Calculated properties

Within r2SCAN, ZrTi5N6 [C2/m] is found to have a ΔEf of -1.9 eV atom⁻¹.